DFT results

PBEsol run on Pb3Sn (space group P6_3/mmc, hexagonal), (0001) surface, 14.1 Å thick layer finished: mean distance to the nearest neighbour = 3.282 Å, distance between the film's outermost nuclei = 10.97 Å, shortest distance between two atoms = 3.241 Å
PBE run on Ta2Nb3N5 (space group C2, monoclinic) finished: shear modulus (Hill average) = 224.8 GPa, Young's modulus (Hill average) = 547.5 GPa, Poisson's ratio (Hill average) = 0.218, longitudinal speed of sound in a polycrystal = 7.599 km/s, transverse speed of sound in a polycrystal = 4.564 km/s, elastic Debye temperature = 677.2 K
PBE run on Cu3Au-type La3In, (111) surface, 11.7 Å thick layer finished: surface energy = 0.73 J/m²
PBE+D3(BJ) run on ScNbS2Se2 (space group C2/m, monoclinic), freestanding sheet, 1 layer thick finished: work function = 5.75 eV
PBEsol run on GeSi5N8 (space group I-4), neutral Ge-on-Si antisite (site 1 of 2), 28-atom cell, from the pure elements finished: formation energy = 2.44 eV
PBE run on Ga2AsSb (space group P3m1, trigonal), (11-20) surface, 6.3 Å thick layer finished: surface energy = 0.41 J/m²
PBEsol run on Co2NiSi6 (space group P-3m1, trigonal) finished: lattice constant a = 3.774 Å, lattice constant c = 9.192 Å
PBE run on Hf2TiCN2 (space group I4mm, tetragonal) finished: density of states within about 0.4 eV of the Fermi level = 0.297 states/eV per atom
PBEsol run on Ti2PtNiSi2 (space group P2_1/m, monoclinic), (010) surface, 3.7 Å thick layer finished: density of states within about 0.2 eV of the Fermi level = 0.779 states/eV per atom
PBE run on Al6PAs2Sb3 (space group P3m1) finished: theoretical widest gap near the Fermi level = 0.490 eV, theoretical gap between filled and empty levels = 0.490 eV
PET-OMat-S (machine-learned potential) run on Mg3ZnCd2Te6 (space group P31m) finished: transverse speed of sound in a polycrystal = 1.728 km/s, elastic Debye temperature = 177.6 K
PBE run on Ag3As (space group P6_3/mmc, hexagonal) finished: formation energy = 0.08 eV per atom
r2SCAN run on W3MoSi8 (space group Immm, orthorhombic), (010) surface, 7.9 Å thick layer finished: density of states within about 0.2 eV of the Fermi level = 0.504 states/eV per atom
PBE+D3(BJ) run on rhombohedral Al4C3, aluminum-site magnesium (Mg_Al) (site 2 of 2), sublattice concentration 1/16 finished: theoretical widest gap near the Fermi level = 1.668 eV, theoretical gap between filled and empty levels = 0.000 eV; vs experimental value: undoped Al4C3 (R-3m): band gap 3.0 eV (approximate value)
PBEsol run on Ti2CoPtSi2 (space group P2_1/m, monoclinic), (010) surface, 3.7 Å thick layer finished: mean distance to the nearest neighbour = 2.333 Å, distance between the film's outermost nuclei = 2.400 Å, shortest distance between two atoms = 2.200 Å
optB86b-vdW run on In2GaAs3, (11-20) film, about 11 Å thick ({110} on the underlying cubic axes), with Sb for the outermost As finished: electron affinity = 4.29 eV